First-principles data

low quartz (silicon(IV) oxide), P incorporated on the O sublattice by DD-RSH-CAM (remark: this charge state isn't settled) → distance from the P atom to its nearest neighbour, O (charge +4) 1.68 Å, displacement of the P atom from the lattice site (charge +4) 1.45 Å